DFT results

1. Ba₂AgCu (space group #160): HSE06 theoretical band gap 0.00 eV
2. delafossite YCuO₂ (space group #166): WC theoretical band gap 2.69 eV; vs measured: YCuO2 (phase not stated): optical gap = 3.5 eV
3. ZrGeO4 (space group I41md): HSE06 theoretical band gap 3.86 eV
4. TaSiSb (space group #129): HSE06 theoretical band gap 0.00 eV